First-principles data

NH2 adsorbed on Ru(0001) precovered with 9.8 NH per nm², 1.02 nm² cell | rev-vdW-DF2 (remark: the layer rearranges into a higher form than its reference, and a lower one may exist) | shortest N-Ru distance (adsorbate N, surface Ru) 2.11 angstrom | intra-adsorbate N–H bond length 1.02 angstrom